Computed values

Compound; Space group; Case; Functional; Result
TiAuIn2; P4/mmm; Al substituting for In, 1 in 16; SevenNet-l3i5 (machine-learned potential); substitution energy -0.62 eV
AlB2-type NbB2; P6/mmm; -; rev-vdW-DF2; N(E) within ~0.4 eV of E_F 0.344 states/eV per atom
Ta7Nb5Cr4; P-43m; -; r²SCAN; "N(E) within ~0.4 eV of E_F 1.200 states/eV per atom; mixing enthalpy with respect to Fm-3m Nb3Cr and Fm-3m Ta3Cr -19.23 meV per atom"
La5InSe4; I4/m, tetragonal; -; PET-OMat-S (machine-learned potential); "single-crystal elastic constant C44 14.55 GPa; polycrystalline Poisson's ratio ν (Hill average) 0.294; v_L (polycrystal) 3.830 km/s; transverse elastic wave velocity in the polycrystal 2.068 km/s; θ_D from the mean sound velocity 221.4 K"
Cr2Rh; Fd-3m; Co substituting for Rh, 1 in 8; r²SCAN; "cell length a 6.608 Å; average of the 16 shortest interatomic distances from the doping site 2.750 Å; volumetric strain based on volume per atom -0.843 %"
(110)-oriented Pt3Si surface; C2/m, monoclinic; 9.1 Å film; HISS; workfunction 5.51 eV
Zr3PdZn2; P4/mmm, tetragonal; neutral vacancy on the Zn sublattice, 24-atom cell; HSE06; N(E) within ~0.4 eV of E_F 0.664 states/eV per atom
ordered Hf0.2Zr0.8Se2; C2/m, monoclinic; neutral vacancy on the Se sublattice (site 1 of 5), 30-atom cell; rVV10; "calculated maximum bandgap in the neighbourhood of the Fermi energy 0.533 eV; calculated HOMO-LUMO gap 0.000 eV"